DFT results

| Compound | Space group | System | Theory | Remark | Result | experimental value |
|---|---|---|---|---|---|---|
| Sn6ZnFe2Ca2 | Cmcm, No. 63 | - | DFT (PBE) | - | unit-cell edge length a 6.338 Å; lattice constant b 26.41 Å; lattice constant c 6.356 Å | - |
| InAlPAs | Pmm2 | at 1 GPa | HSE06@PBE | - | computed energy band gap 1.68 eV | - |
| In2PAs | R3m | - | r²SCAN+D4 | - | formation enthalpy -0.37 eV per atom | - |
| PbCdSSe | P3m1, No. 156 | - | HSE06 hybrid DFT | - | computed energy band gap 1.68 eV | - |
| NbCu3S2O2 | Cmm2, No. 35 | - | r2SCAN meta-GGA | - | CBM effective mass 0.46 mₑ | - |
| L1₁-ordered PtCu | - | keeping the RhPt lattice | DFT (PBE) | - | electronic DOS in a window of about ±0.2 eV centered on the Fermi energy 0.448 states/eV per atom; avg. Fermi velocity v_F 7.254 10⁵ m/s | - |
| BiI3 | - | sheet | DFT (PBE) | - | CBM effective mass 0.52 mₑ | - |
| SiGe5N8 | Pm, No. 6 | - | vdW-DF-cx | - | CBM effective mass 0.30 mₑ | - |
| B5N2As3 | Imm2, No. 44 | - | DFT (PBE) | - | unit-cell edge length a 3.094 Å; lattice constant b 15.29 Å; lattice constant c 4.384 Å; D_calc 4.915 g/cm^3; mean nearest-neighbour (NN) spacing 1.759 Å; shortest B–neighbor distance in the first coordination shell 1.579 Å | - |
| RbHgF3 | Pm-3m | +3% biaxial strain in the (001) plane | DFT (PBE) | - | computed smallest direct gap 2.322 eV | - |
| In3AlO6 | R3 | - | HSE06 hybrid DFT | - | computed smallest direct gap 3.193 eV | - |
| ZnBeSTe | Cm, No. 8 | biaxial ε_∥ = -1.6%, (001) plane | r2SCAN meta-GGA | doubtful | directionally averaged hole effective mass (harmonic mean) 0.335 mₑ | - |
| VCaSrO4 | I4mm, No. 107 | - | DFT (PBEsol) | - | formation enthalpy -2.89 eV per atom | - |
| In2TlKC2 | P-6m2, No. 187 | - | DFT (PBEsol) | without LO-TO splitting | highest-frequency Γ mode without LO–TO splitting 503 1/cm | - |
| PbSi3Ge4 | P3m1, No. 156 | - | DFT (PBE) | - | electronic DOS in a window of about ±0.2 eV centered on the Fermi energy 0.142 states/eV per atom | - |
| strontium stannate (SrSnO3) | Imma, No. 74 | biaxial ε_∥ = -3%, (001) plane | DFT (PBEsol) | - | static dielectric constant 16.5 | unstrained SrSnO3 (perovskite, Pnma): static permittivity 18 (ceramic, 293 K, at 1 MHz) |